MACE-MPA-0 (machine-learned potential) run on HfZr2Nb2N5 (R3m), -1.6% biaxial strain in the (0001) plane finished: volume = 11.5 Å³/atom
PET-OMat-S (machine-learned potential) run on hexagonal Co1 Cu1 Ga6 (P-6m2) finished: formation energy per atom = -0.01 eV per atom
PBE run on cubic Cu4 Ti1 W1 (F-43m) finished: ρ_calc = 10.08 g/cm^3, average nearest-neighbor distance = 2.557 angstrom, length of lattice vector a = 6.841 angstrom, ⟨d⟩ from the Cu site to its 6 NNs = 2.419 angstrom
PET-OMAD-S (machine-learned potential) run on monoclinic Hf1 O6 Si1 Sn1 (P2), uniaxial strain ε = +2% along [010] finished: volume = 20.0 Å³/atom
PBE run on rhombohedral Cu3 Mg2 Zn1 (R-3m) finished: formation energy per atom = -0.16 eV per atom
MACE-MPA-0 (machine-learned potential) run on trigonal Cd3 Hg1 S3 Se1 (P3m1) finished: lowest q = 0 optical phonon frequency ν_opt (minus sign if imaginary) = 25.54 cm-1
PBEsol run on tetragonal C2 Ca3 Sn2 Zr3 (P-4m2), biaxially strained by +1% in the (100) plane, cell otherwise fixed finished: average nearest-neighbor distance = 2.515 angstrom, minimum distance from C to its nearest neighbors = 2.222 angstrom, distance from C to its farthest first-shell neighbor = 2.509 angstrom
PBE run on monoclinic B8 N7 P1 (Pm), uniaxial strain ε = +1.6% along [010] finished: calculated minimum direct band gap = 0.730 eV
PBE run on tetragonal Nb1 O6 Pb2 Ti1 (P4/mmm) finished: formation energy per atom = -2.14 eV per atom
LDA run on alpha-GeSe (Pnma), -2.4% biaxial strain in the (100) plane, other dimensions held finished: E_strained − E_unstrained = 10.68 meV per atom, mean biaxial stress (tension positive) = -3.277 GPa
PBEsol run on Hf1 Mo1 S4, 2D slab finished: average nearest-neighbor distance = 2.434 angstrom, thickness t measured between outermost atomic centres = 3.158 angstrom, length of lattice vector a = 3.283 angstrom, length of lattice vector b = 5.810 angstrom, ⟨d⟩ from the Hf site to its 6 NNs = 2.519 angstrom
MACE-MPA-0 (machine-learned potential) run on NaMg14V (P-6m2), +0.8% biaxial strain in the (0001) plane finished: E_strained − E_unstrained = 0.662 meV per atom, mean biaxial stress (tension positive) = 0.571 GPa
PBEsol run on tetragonal Hf1 O4 Zr1 (P-4m2) finished: ρ_calc = 8.417 g/cm^3, average nearest-neighbor distance = 2.067 angstrom, length of lattice vector a = 3.572 angstrom, cell parameter along the c axis = 5.161 angstrom, ⟨d⟩ from the Zr site to its 4 NNs = 2.071 angstrom
PBE run on LaLuO3 (C2/m), -1.5% uniaxial strain along [010] (remark: doubtful) finished: m_h* (harmonic average over directions) = 2.071 m_e
r²SCAN+SOC run on tetragonal Ge1 S1 Sn1 Te1 (P4/mmm), under 3 GPa finished: volume = 24.6 Å³/atom
PET-MAD-S 1.6 (machine-learned potential) run on trigonal C6 Si5 Sn1 (P3m1) finished: formation energy per atom = -0.06 eV per atom
LDA run on tetragonal Ba1 Hf2 O6 Sr1 (P4/mmm) (remark: doubtful: it includes the strain energy of another functional's geometry) finished: formation energy per atom = -3.88 eV per atom
vdW-DF run on tetragonal Hf1 O9 Sr3 Ti2 (P4/mmm), under 2.5 GPa finished: electron effective mass m* = 0.64 m_e
PBE run on orthorhombic Nb1 Si4 Ti1 Zr2 (Pmmm) finished: DOS within ~0.2 eV of E_F = 0.527 states/eV per atom
PBEsol run on orthorhombic Mg1 O4 Zn3 (Amm2), uniaxial strain ε = -1.2% along [010] (remark: doubtful) finished: direction-averaged optical dielectric constant = 4.552, zero-frequency electronic refractive index (directional average) = 2.134
LAK run on trigonal Be2 Cd1 Hg1 S4 (P3m1) (remark: doubtful: it includes the strain energy of another functional's geometry) finished: formation energy per atom = -0.69 eV per atom
PBEsol run on C36 Laves phase NbCo2, under 10 GPa finished: DOS within ~0.4 eV of E_F = 1.429 states/eV per atom
LDA run on WMo3S8 (P-6m2) finished: m_h* (harmonic average over directions) = 0.669 m_e
PET-OMat-S (machine-learned potential) run on rhombohedral Ge1 Hf5 N8 (R-3m) finished: elastic stiffness coefficient c44 = 42.47 GPa, Poisson's ratio (Voigt–Reuss–Hill average) = 0.345, longitudinal sound speed in the polycrystalline material = 5.475 km s⁻¹, aggregate shear-wave velocity V_S = 2.662 km s⁻¹, Θ_D (elastic) = 379.8 K